Computed values

HfBe2C2 [P-3m1]; DFT-r2SCAN; density ρ 7.96 g/cm^3; decomposition energy (negative if stable) 50 meV atom⁻¹; energy of cohesion 6.40 eV/atom; DOS at EF 0.05 per eV per atom
ZrSiBi [I4/mmm]; r2SCAN+rVV10; density ρ 8.48 g/cm^3; decomposition energy (negative if stable) 211 meV atom⁻¹; energy of cohesion 4.91 eV/atom; DOS at EF 0.40 per eV per atom